Computed values

beta-Si3N4 (P63/m), Al on Si's site next to B on Si's site, charge -1, spin 1/2, about Cs symmetry, nucleus: Si with 4 N at 1.73 to 1.76 Å, 3.22 Å from the atom with the most spin, mean of 2 alike
functional: r2SCAN on HSE06 geometries
remark: the isotropic part lacks core polarization
Fermi-contact hyperfine coupling a for silicon-29: 4.28 MHz
²⁹Si anisotropic hyperfine parameter b (with A∥ = a + 2b): -0.60 MHz

gaseous SO2Br2, name: dibromodioxosulfur
functional: binary-encounter-Bethe (BEB) theory on G0W0 levels//ωB97X-D3(BJ)
remark: this method missed its lab check
total electron-impact ionization cross section at the peak: 13.2 Å²

(0001) surface of α-Al2O3, hydroxylated with 15.3 bridging OH per nm², reaction O-H* + Al2Cl6 → O-Al2Cl5* + HCl (first ligand exchange), in-plane supercell area of 1.37 nm²
functional: rev-vdW-DF2//r2SCAN+rVV10
remark: not checked against measurements
energy of the separated products relative to the separated reactants for the best site identified: -2.51 eV

ferroelectric orthorhombic hafnium(IV) oxide, defect pair of F on the O site and Sc on the Hf site, charge -1, spin 1/2, on the O site with 3 Hf at a mean 2.10 Å, about C1 symmetry, nucleus: Hf with 6 O at 2.06 to 2.34 Å and 1 F at 2.32 Å, with the most spin
functional: PBEsol on HSE06 geometries
remark: this charge is never the stable one; the electron may be partly the host's own
Voronoi spin population of the atom: 0.204 electrons

magnesium monoxide, Zn on the Mg site, charge +1, spin 1/2, about D2h symmetry, nucleus: Mg with 6 O at 2.06 to 2.23 Å, 2.23 Å from the atom with the most spin, mean of 2 alike
functional: DD-PBE0 on HSE06 geometries
²⁵Mg NQCC: 5.40 MHz
Voronoi spin population of the atom: 0.003 electrons

clean W(110) surface, C atom (bonded to H and 2 C, and to W of the surface) of intact adsorbed HfCp(NMe2)3, surface coverage 0.88 nm⁻²
functional: r2SCAN+rVV10
remark: partly dissociated, with a bond stretched by over 18%
bond length d(C-H): 1.08 Å
smallest bonded C–C distance: 1.49 Å
longest C–C bond length: 1.51 Å
C(adsorbate)-W(surface) bond distance: 2.26 Å
height above the topmost non-hydrogen atom of the adsorbate-free surface: 2.1 Å

extra oxygen atom in an interstitial position near the boundary between HfO2/SiO2 and the (001) face of Si0.75Ge0.25 strained to match silicon, 0.0 Å into the Si0.75Ge0.25 from interface 1, the upper (001) face of Si0.75Ge0.25 against SiO2, bonded to 2 Si at charge 0, bonded to 2 Si at charge -2
functional: TASK
remark: one site in one model; one charge is only metastable; its rebonding leaves an atom further out short of a bond; the defect moves or rebonds away from this site; not converged with the cell's size; the same calculation in HSE06 missed its lab check
E(0/-1) − E_V, with E_V of Si0.75Ge0.25: 3.34 eV
E(0/-2) − E_V, with E_V of Si0.75Ge0.25: 2.09 eV

monoclinic ZrO2 (P21/c), Ge on Zr's site next to Hf on Zr's site, charge -1, spin 1/2, about C1 symmetry, nucleus: O with 3 Zr at 2.08 to 2.19 Å, 2.57 Å from the atom with the most spin
functional: DD-PBE0 on HSE06 geometries
remark: this charge is never the stable one
a_iso(¹⁷O): -31.9 MHz
electron–nuclear dipolar coupling constant T for ¹⁷O (A∥ = A_iso + 2T): -4.90 MHz
¹⁷O C_Q: -1.12 MHz
Voronoi spin population of the atom: 0.042 electrons

ditantalum carbide (#164), vacancy-mediated Pt diffusion, substitutional on the Ta site, paired with V_Ta
functional: RPBE on r2SCAN geometries
remark: not checked against measurements; the host rearranges differently round the pair and the lone vacancy
vacancy–solute binding energy, positive for attraction: 1.01 eV

HfOF2 in the amorphous phase, reaction Hf* + 4 F* + 2 Sn(acac)2(g) → Hf vacancy + HfF2(acac)2(g) + 2 SnF(acac)(g) at a top Hf atom (originally bonded to 6 F), surface area of 1.39 nm² per cell
functional: rev-vdW-DF2//r2SCAN+rVV10
remark: r2SCAN+rVV10 missed its lab check on which materials etch; one site of one small amorphous model
energy of the overall reaction per atom removed: 1.38 eV

amorphous La2Si2O7, reaction Si-O + HF → Si-F + H-O of one molecule with one Si-O bond, mean over 3 typical bonds
functional: PBE0-D3(BJ) on r2SCAN+rVV10 geometries
remark: the same calculation in r2SCAN+rVV10 missed its lab check on reaction energies; a learned potential made the glass; the search is unsure in glasses with a metal; many such bonds gave no path; at some sites the attacked bond doesn't fully break
reaction energy ΔE referenced to the isolated molecule and the bare glass, negative if favorable: 0.37 eV

otherwise H-covered Si(110), reaction SnH3* + H* → SnH2* + H2(g) (elimination from an adsorbed fragment; the group's H leaves with the other site's H) at two bonded surface atoms (Si-SnH3 and Si-H), 1.25 nm² cell
functional: HSE06-D3(BJ)//r2SCAN+rVV10 with a ωB97M-V cluster correction
remark: not checked against measurements; the path's product lies well above the lowest
reverse activation energy relative to the adsorbed products: 0.24 eV

PCl3 adsorbed on bare cubic TaN(100), distorted, coverage 0.65 per nm², reacted: split into P (on N and Ta) and 3 × Cl (on Ta), 3 P-Cl bonds opened
functional: r2SCAN+rVV10
remark: the thin slab distorts; the surface is metastable, as it has a lower form
nonlocal dispersion contribution to the adsorption energy: -0.52 eV

freestanding (111) film of cubic-phase CeO2 (fluorite, space group Fm-3m) with a thickness of 6 cation layers, unpassivated slab, 1×2 in-plane supercell, 1 Hf in place of Ce per 102 Å², dopants in the second cation plane
functional: PBEsol on r2SCAN+rVV10 geometries
remark: the same calculation in r2SCAN+rVV10 missed its lab check
segregation energy from the film's middle (negative if favorable): -0.030 eV per Hf

clean Nb(100) surface, recoil ejection of Nb from the surface, outermost Nb atom (9 Nb–Nb bonds to the surface) given a recoil energy of 7.7 eV along the outward normal, 0.87 nm² cell, 0 K, single trajectory
functional: r2SCAN molecular dynamics
normal component of the Nb kinetic energy after 142.44 fs: 0.92 eV
normal component of the Nb kinetic energy after 178.44 fs: 0.68 eV
normal component of the Nb kinetic energy after 226.44 fs: 0.51 eV

non-crystalline In-Zn oxide of metal composition In:Zn = 1:5, O atom (bonded to 1 In and 3 Zn; 2.87 Å from the defect) at an O vacancy with one H 2.2 Å away (charge -1; as H on metal; the missing O was bonded to 4 Zn; the metals nearest to the vacant site are Zn at 1.6 Å, Zn at 1.6 Å, Zn at 1.9 Å, Zn at 2.3 Å and Zn at 3.4 Å)
functional: LAK on r2SCAN geometries
remark: such values missed their lab check; a learned potential made the glass; it may ionize in a larger cell; metals trap two of the electrons, and in HSE06 such forms are almost never as stable as charge +1
oxygen-17 quadrupolar coupling C_Q: 2.86 MHz